{"formula": "Pd₂Se₃", "sg": "R3̄c, no. 167", "xc": "r2SCAN", "unscreened plasma energy of free electrons [eV]": 3.66, "least unscreened plasma energy over polarisations [eV]": 3.59, "lowest plasmon [eV]": 19.42, "plasmonic quality −ε1/ε2 at 633 nm": 0.07, "sunlight absorbed by an opaque piece [%]": 37, "daylight through a 10 nm film [%]": 21}
{"formula": "Tl₃Ac₂NpTe₆", "sg": "C2/m, no. 12", "xc": "r2SCAN+rVV10", "magnetisation [T]": 0.10}
{"formula": "YbRh₆As₄", "sg": "P6̄m2, no. 187", "xc": "r2SCAN", "absorption of a small sphere in water (400 to 700 nm) [μm²/μm³]": 13, "absorption of a small sphere in water (700 to 1350 nm) [μm²/μm³]": 5.2}
{"formula": "Rb₂PbCoF₆", "sg": "C2/m, no. 12", "xc": "r2SCAN+U", "field gradient Vzz (Rb) [×10²¹ V/m²]": -0.82, "field gradient's asymmetry (Rb)": 0.94, "quadrupole coupling size (Rb) [MHz]": 2.63, "highest NQR line (Rb) [MHz]": 1.50, "field gradient Vzz (Pb) [×10²¹ V/m²]": -2.33, "field gradient's asymmetry (Pb)": 0.78}
{"formula": "TiPd12Bi3", "sg": "P4/mmm", "xc": "r2SCAN", "mean interband ε2 from 800 to 2500 nm": 41}
{"formula": "chalcopyrite MgSnAs₂", "xc": "r2SCAN+rVV10", "elastic constant (C11) [GPa]": 76.1, "elastic constant (C12) [GPa]": 43.7, "elastic constant (C13) [GPa]": 45.3, "elastic constant (C33) [GPa]": 73.9, "elastic constant (C44) [GPa]": 34.9, "elastic constant (C66) [GPa]": 31.6}
{"formula": "Ti₃Ta₂Al₃", "sg": "Immm, no. 71", "xc": "r2SCAN", "volume [Å³ per atom]": 16.6}
{"formula": "TbB₃O₆", "sg": "Pbcn, no. 60", "xc": "r2SCAN shifted to the HSE06 gap", "refractive index at long wavelengths": 1.72, "electronic permittivity": 2.95, "refractive index at 589 nm": 1.73, "birefringence at long wavelengths": 0.030, "birefringence at 589 nm": 0.031, "Abbe number": 75}
{"formula": "Mn₂CrSi", "sg": "Fm3̄m, no. 225", "xc": "r2SCAN", "reflectance (450 nm) [%]": 46, "reflectance (550 nm) [%]": 45, "reflectance (633 nm) [%]": 52, "reflectance (650 nm) [%]": 52}
{"formula": "IrAu₄Zn₅", "sg": "P4/mmm, no. 123", "xc": "r2SCAN", "theoretical band gap with spin-orbit coupling [eV]": 0.00}
{"formula": "ZrCoCu", "sg": "Cmcm, no. 63", "xc": "r2SCAN", "shear modulus [GPa]": 57.6, "Young's modulus [GPa]": 155, "Poisson ratio": 0.34, "density [g/cm³]": 8.18, "hydrostatic bulk modulus [GPa]": 165, "universal anisotropy index": 0.54}
{"formula": "Mg₁₅Cu", "sg": "P6̄m2, no. 187", "xc": "r2SCAN", "nearest neighbours (Mg–Cu) [Å]": 3.00, "nearest neighbours (Mg–Mg) [Å]": 3.04}
{"formula": "La₂MgRh₃Sb₄", "sg": "P4̄m2, no. 115", "xc": "r2SCAN", "field gradient Vzz (La) [×10²¹ V/m²]": 3.27, "field gradient's asymmetry (La)": 0.44, "quadrupole coupling size (La) [MHz]": 16.3, "highest NQR line (La) [MHz]": 3.42, "field gradient Vzz (Mg) [×10²¹ V/m²]": -0.30, "field gradient's asymmetry (Mg)": 0.00}
{"formula": "stillwellite-type BaBPO₅", "xc": "HSE06", "theoretical band gap [eV]": 7.53}
{"formula": "TiW₂Cr", "sg": "F4̄3m, no. 216", "xc": "r2SCAN", "states at the Fermi level [per eV per atom]": 0.88}
{"formula": "Cs₂RbTl₂Br₇", "sg": "I4/mmm, no. 139", "xc": "r2SCAN+rVV10", "mean Bader charge (Cs) [e]": 0.87, "mean Bader charge (Rb) [e]": 0.90, "mean Bader charge (Tl) [e]": 0.88, "mean Bader charge (Br) [e]": -0.63}
{"formula": "TmWC₂", "sg": "Pnma, no. 62", "xc": "r2SCAN", "volume [Å³ per atom]": 12.6}
{"formula": "TiZn13", "sg": "C2/m", "xc": "r2SCAN", "states at the Fermi level per eV per atom of its element (Ti 3d)": 1.49, "states at the Fermi level per eV per atom of its element (Zn 3d)": 0.009}
{"formula": "La₂Mg₁₂Pt₇", "sg": "P6̄, no. 174", "xc": "r2SCAN", "states at the Fermi level [per eV per atom]": 0.39}
{"formula": "BaIn₂Sn₂", "sg": "I4/mmm, no. 139", "xc": "r2SCAN", "absorption of a small sphere in water (400 to 700 nm) [μm²/μm³]": 13, "absorption of a small sphere in water (700 to 1350 nm) [μm²/μm³]": 4.6}
{"formula": "SrPdSb", "sg": "P6̄m2, no. 187", "xc": "r2SCAN+rVV10", "interband ε2 (3 eV)": 8.4, "interband ε2 (5 eV)": 5.6}
{"formula": "Y₂Cu₄AlSi₃", "sg": "P4̄m2, no. 115", "xc": "r2SCAN", "plasma frequency [eV]": 4.73, "rms Fermi velocity [×10⁵ m/s]": 6.80, "resistivity times mean free path [×10⁻¹⁶ Ω m²]": 15.7, "lowest plasma frequency [eV]": 4.26, "highest plasma frequency [eV]": 4.94, "resistivity times mean free path along best axis [×10⁻¹⁶ Ω m²]": 14.4}
{"formula": "K₂Cd₂Te₂Se", "sg": "C2/m, no. 12", "xc": "r2SCAN+rVV10 shifted to the HSE06 gap", "theoretical onset above band gap [eV]": 0.07, "onset of direct absorption at 10 per μm [eV]": 2.74, "direct absorption at 589 nm [per μm]": 0.00, "efficiency of an ideal solar cell 0.5 μm thick by direct absorption [%]": 15.2}
{"formula": "BaScBi₂", "sg": "C2/m, no. 12", "xc": "r2SCAN+rVV10", "volume [Å³ per atom]": 35.7}
{"formula": "PbBeF4", "sg": "I41/amd", "xc": "r2SCAN shifted to the HSE06 gap+SOC", "onset of direct absorption at 1 per μm [eV]": 6.54, "theoretical onset above band gap [eV]": 0.14, "onset of direct absorption at 10 per μm [eV]": 6.54, "direct absorption at 589 nm [per μm]": 0.00, "efficiency of an ideal solar cell 0.5 μm thick by direct absorption [%]": 0.0}
{"formula": "Zr5CuIn3", "sg": "P-62m", "xc": "r2SCAN", "net moment [μB per atom]": 0.00}
{"formula": "AcHg₂Al₂", "sg": "P4/nmm, no. 129", "xc": "r2SCAN", "electrons per atom (filled shells, Ac 6d)": 2.5, "band centre from the Fermi level (filled shells, Ac 6d) [eV]": -2.57, "electrons per atom (filled shells, Ac 5f)": 0.5, "band centre from the Fermi level (filled shells, Ac 5f) [eV]": -3.16, "electrons per atom (filled shells, Hg 5d)": 9.8, "band centre from the Fermi level (filled shells, Hg 5d) [eV]": -8.17}
{"formula": "Cs₂LaBiS₄", "sg": "P2/m, no. 10", "xc": "r2SCAN+rVV10", "mean electron mass [electron masses]": 0.43}
{"formula": "Sr₂LaGa₁₁O₂₀", "sg": "Cm, no. 8", "xc": "r2SCAN", "volume [Å³ per atom]": 12.7}
{"formula": "K₂CeTa₅O₁₅", "sg": "P4/mbm, no. 127", "xc": "HSE06", "sizes of the largest moments within atomic spheres (Ce) [μB]": 0.96}
{"formula": "TlY(SeO₄)₂", "sg": "P3̄m1, no. 164", "xc": "r2SCAN", "mean Bader charge (Tl) [e]": 0.87, "mean Bader charge (Y) [e]": 2.38, "mean Bader charge (Se) [e]": 3.05, "mean Bader charge (O) [e]": -1.17}
{"formula": "La₄Ni₂Hg₃", "sg": "P2/m, no. 10", "xc": "r2SCAN", "volume [Å³ per atom]": 25.4}